Computed values

compound, space group, case, method, remark, axial hyperfine parameter b of ⁹¹Zr (defined by A∥ = a + 2b) [MHz]
monoclinic ZrO2, No. 14, "Tc atom occupying a Zr lattice site (Tc_Zr), charge -1, spin 1, about C1 symmetry, nucleus: Zr with 7 O at 2.06 to 2.28 Å, 3.34 Å from the atom with the most spin", r²SCAN on HSE06 geometries, hardly checked against measurements for such a metal; the isotropic part lacks core polarization; in a test radical the isotropic part was over 25% off the all-electron value, -0.48
HfZrO4, Pc, "C on O's site next to Ga on Hf's site, polar orthorhombic phase, Hf and Zr in alternate (001) planes, charge 0, spin 1/2, on the O site with 2 Hf and 1 Zr at a mean 2.11 Å, about C1 symmetry, nucleus: Zr with 7 O at 2.03 to 2.83 Å and 1 C at 2.31 Å, 2.31 Å from the atom with the most spin", PBEsol on HSE06 geometries, this charge is never the stable one; the isotropic part lacks core polarization, -0.75